Calculated properties

initially bare amorphous Al2O3, after adsorbing 14.4 HCl per nm², 1.11 nm² cell by r²SCAN+rVV10 (remark: a rebuilt layer, which a real surface needn't reach; from a provisional projection; one patch of a glass that a learned potential made) => mean Cl-Al ICOHP for added Cl bonded to 1 Al -6.33 eV, mean ICOBI per Cl–Al bond, added Cl with 1 Al neighbours 0.74